Computed values

When Lu2CBr2 [P-3m1] is calculated with r²SCAN+rVV10, the m_e* (∥ ab) is 0.33 m_0 and the electron effective mass m_e* along the c direction is 2.5 m_0.